Calculated properties

We ran MACE-MPA-0+D3(BJ) (machine-learned potential) on Cd4HgS6Zn (No. 6) and found that its S-wave velocity of the polycrystalline material is 1.708 km/s and its Θ_D (elastic) is 198.1 K.

When neutral V_Te in a sheet of GaInSeTe (simulation box of 36 atoms) is calculated with PBEsol (remark: doubtful), the CBM depth below vacuum is 4.30 eV.

We ran MS2 on hydrophilite (CaCl2) (remark: doubtful: it includes the strain energy of another functional's geometry) and found that its ΔH_f is -2.58 eV atom⁻¹. Experiment gives it a formation enthalpy of -795 kJ/mol, or -2.7464 eV/atom (hydrophilite, 298 K).

When AsIMg2 (No. 160) is calculated with PBE, the theoretical widest band gap in the vicinity of the Fermi level is 0.723 eV and the theoretical energy gap between occupied and unoccupied states is 0.723 eV.

When HfZr (P-6m2) is calculated with PBE, the ΔH_f is 0.00 eV atom⁻¹.

When Ge6MoW2 (No. 21) is calculated with PBEsol, the ρ is 11.12 g/cm³, the average nearest-neighbor distance is 2.639 Å, the cell parameter a is 4.785 Å, the lattice parameter b is 8.309 Å, the c lattice constant is 6.754 Å and the average distance between Ge and its 10 nearest neighbours is 2.716 Å.

When neutral V_Ga in GaInN2 (No. 160) (simulation box of 28 atoms) is calculated with PBEsol, the mean radial shift ⟨Δr⟩ of the defect's first neighbours (negative if inward) is 0.331 Å and the maximum change in position of a host atom is 0.392 Å.

When SiGe (C2/m) is calculated with PBE0@PBE, the theoretical lowest direct band-gap energy E_dir is 2.045 eV.

We ran HSE06 on BiF3 (No. 62) and found that its theoretical energy band gap is 5.95 eV.

When BiGe2SbSe5 (No. 8) is calculated with PBE, the ΔH_f is -0.25 eV atom⁻¹.

We ran PBEsol on AsO8SbTa2 (No. 1) and found that its harmonic average of the effective mass of holes over crystal directions is 1.110 mₑ, its Hill-averaged shear modulus G_H is 51.55 GPa, its E_Hill is 127.2 GPa, its ω_max(Γ) of the simulation cell is 804.1 cm^-1, its enthalpy of mixing ΔH_mix from the Pc end members AsTaO4 and SbTaO4 is 3.207 meV/atom and its polycrystalline Poisson's ratio ν (Hill average) is 0.234.

We ran WC on a (001) film of Cr (about 10 Å thick, with Ni for the outermost Cr) (remark: doubtful) and found that its total magnetic moment per atom is 0.13 Bohr magnetons per atom.

When an atomically thin sheet of Sb2Te3 (No. 62) (thickness of 2 layers) is calculated with HSEsol, the ionization potential is 4.93 eV.

We ran PBE on NbSi8TaTi6 (No. 69) and found that its average volume per atom is 15.0 A^3/atom.

When W substituting for Ta in VTaC2 (R-3m) (1 in 7) is calculated with LDA, the ΔE_sub is 1.44 eV.

We ran rev-vdW-DF2 on an atomically thin sheet of 1T-S2Ta (thickness of 2 layers) and found that its cleavage energy E_cl is 0.43 J/m^2.